Hf4NO (space group P-1), neutral Hf vacancy (next to 1 N and 2 O), 36-atom cell, from the pure elements | DFT-r2SCAN | defect formation energy: 3.31 eV
monoclinic RhAu2Bi4 (space group C2/m, monoclinic), neutral gold-on-rhodium antisite, supercell size: 28 atoms, reference: pure elements | DFT-PBEsol | defect formation energy: 0.46 eV
tetragonal Cd3Zn3S4Se2 (space group P-4m2, tetragonal), neutral zinc vacancy defect (next to 2 S and 2 Se), supercell size: 24 atoms, reference: pure elements | SOGGA11 (remark: doubtful: it includes the strain energy of another functional's geometry) | defect formation energy: 3.73 eV
orthorhombic Nb4Mn3Fe (space group Pmmm, orthorhombic), neutral manganese vacancy defect (site 1 of 2), supercell size: 32 atoms, reference: pure elements | MACE-MPA-0 (machine-learned potential) | defect formation energy: 1.73 eV
monoclinic ordered In0.375Ga0.625N (space group Pm, monoclinic), neutral indium vacancy defect (site 1 of 3), supercell size: 32 atoms, reference: pure elements | DFT-HSE06 | defect formation energy: 5.90 eV
Cd4HgZn3Se8 (space group Cm), neutral Cd vacancy (site 4 of 4), 32-atom cell, from the pure elements | MS2 (remark: doubtful: it includes the strain energy of another functional's geometry) | defect formation energy: 3.08 eV
triclinic ordered GaP0.5As0.5 (space group P1, triclinic), neutral arsenic-on-phosphorus antisite (site 2 of 4), supercell size: 32 atoms, reference: pure elements | DFT-PBEsol | defect formation energy: 0.19 eV
monoclinic In5Sn2Bi4 (space group P2/m, monoclinic), neutral tin vacancy defect, supercell size: 33 atoms, reference: pure elements | PET-OMAD-S (machine-learned potential) | defect formation energy: 0.41 eV
Ni5CuGe2 (space group Pbam), neutral Ni-on-Cu antisite, 32-atom cell, from the pure elements | DFT-HSE06 (remark: doubtful: it includes the strain energy of another functional's geometry) | defect formation energy: -0.32 eV
trigonal Sc3Cu2Zn (space group P-3m1, trigonal), neutral zinc vacancy defect, supercell size: 36 atoms, reference: pure elements | DFT-HSE06 (remark: doubtful: it includes the strain energy of another functional's geometry) | defect formation energy: 1.42 eV
orthorhombic In3PAsSb (space group Pmm2, orthorhombic), neutral arsenic-on-phosphorus antisite (site 2 of 2), supercell size: 24 atoms, reference: pure elements | DFT-HSE06 (remark: doubtful: it includes the strain energy of another functional's geometry) | defect formation energy: -0.16 eV
orthorhombic HfTi3N (space group Pmn21, orthorhombic), neutral interstitial hafnium, supercell size: 30 atoms, reference: pure elements | r²SCAN+SOC (remark: doubtful: it includes the strain energy of another functional's geometry) | defect formation energy: 3.36 eV
In2Al2N3P (space group Pm), neutral N-on-P antisite, 32-atom cell, from the pure elements | DFT-PBEsol | defect formation energy: -1.97 eV
monoclinic SnGe9Si2 (space group Cm, monoclinic), neutral germanium vacancy defect (site 5 of 9), supercell size: 36 atoms, reference: pure elements | DFT (LDA) (remark: doubtful: it includes the strain energy of another functional's geometry) | defect formation energy: 2.92 eV
rhombohedral Cu3TeS3F (space group R3m, rhombohedral), neutral interstitial copper, supercell size: 32 atoms, reference: pure elements | DFT-r2SCAN (remark: doubtful: it includes the strain energy of another functional's geometry) | defect formation energy: 1.08 eV
Ti3Cu (space group Pm-3n), neutral C interstitial, 32-atom cell, Ti-rich | DFT-r2SCAN | defect formation energy: 0.21 eV
monoclinic SrMg8Zn4 (space group C2/m, monoclinic), neutral interstitial magnesium, supercell size: 26 atoms, reference: pure elements | PET-OMat-S (machine-learned potential) | defect formation energy: 1.08 eV
trigonal Sr9In3O2 (space group P-3m1, trigonal), neutral indium-on-strontium antisite (12-fold site), supercell size: 28 atoms, reference: pure elements | rev-vdW-DF2 | defect formation energy: 0.69 eV
cubic RuRhZnSn (space group F-43m, cubic), neutral tin-on-rhodium antisite, supercell size: 32 atoms, reference: pure elements | BEEF-vdW | defect formation energy: 3.06 eV
rhombohedral Ti2CoNi2Si10 (space group R-3m, rhombohedral), neutral silicon vacancy defect (next to 3 Ni, 6 Si and 1 Ti), supercell size: 45 atoms, reference: pure elements | DFT (LDA) (remark: doubtful: it includes the strain energy of another functional's geometry) | defect formation energy: 2.02 eV
monoclinic TiSnTaS6 (space group Cm, monoclinic), neutral sulfur vacancy defect (next to 2 Sn and 1 Ti), supercell size: 27 atoms, reference: pure elements | PET-OMat-S (machine-learned potential) (remark: doubtful: it includes the strain energy of another functional's geometry) | defect formation energy: 0.82 eV
tetragonal La2Pt4ZnGa3 (space group P-4m2, tetragonal), neutral gallium vacancy defect (5-fold site), supercell size: 30 atoms, reference: pure elements | r²SCAN+SOC (remark: doubtful: it includes the strain energy of another functional's geometry) | defect formation energy: 2.11 eV
tetragonal BaSrCa2Pt (space group P4/mmm, tetragonal), neutral calcium-on-barium antisite, supercell size: 30 atoms, reference: pure elements | DFT-r2SCAN | defect formation energy: -0.04 eV
orthorhombic ordered W0.25Mo0.75C (space group Pmn21, orthorhombic), neutral molybdenum vacancy defect (site 3 of 3), supercell size: 32 atoms, reference: pure elements | DFT-PBEsol | defect formation energy: 6.22 eV
rhombohedral ordered InP0.75Sb0.25 (space group R3m, rhombohedral), neutral phosphorus vacancy defect (site 3 of 3), supercell size: 32 atoms, reference: pure elements | mBEEF (remark: doubtful: it includes the strain energy of another functional's geometry) | defect formation energy: 2.05 eV
orthorhombic CuSbSnS4 (space group Imma, orthorhombic), neutral interstitial copper, supercell size: 28 atoms, reference: pure elements | r²SCAN+rVV10+SOC | defect formation energy: 0.48 eV
TiTa2NbC3 (space group R3m), neutral Ti-on-Ta antisite (site 1 of 2), 28-atom cell, from the pure elements | DFT-r2SCAN | defect formation energy: -0.68 eV
IrRhCoAl3 (space group Pmm2), neutral Ir vacancy (next to 8 Al, 2 Co and 4 Ir), 48-atom cell, from the pure elements | N12 (remark: doubtful: it includes the strain energy of another functional's geometry) | defect formation energy: 1.70 eV
monoclinic Rh6PtGa (space group C2/m, monoclinic), neutral platinum-on-gallium antisite, supercell size: 32 atoms, reference: pure elements | vdW-DF3-opt2 (remark: doubtful: it includes the strain energy of another functional's geometry) | defect formation energy: 1.05 eV
monoclinic Sr3Zn8Ga3 (space group C2/m, monoclinic), neutral gallium vacancy defect (4-fold site), supercell size: 28 atoms, reference: pure elements | DFT-r2SCAN (remark: doubtful: a label or description may not fit the structure that was computed) | defect formation energy: 1.16 eV
monoclinic La3Ni8Sn (space group Cm, monoclinic), neutral nickel vacancy defect (site 1 of 4), supercell size: 36 atoms, reference: pure elements | DFT-r2SCAN | defect formation energy: -0.43 eV
cubic Cs2LiCoC6N6 (space group Fm-3m, cubic), neutral interstitial carbon, supercell size: 32 atoms, reference: pure elements | DFT (LDA) (remark: doubtful: it includes the strain energy of another functional's geometry) | defect formation energy: 7.62 eV